DFT results

K2SrZn2S4 [#12] | PET-OMat-S (machine-learned potential) | incompressibility 23 GPa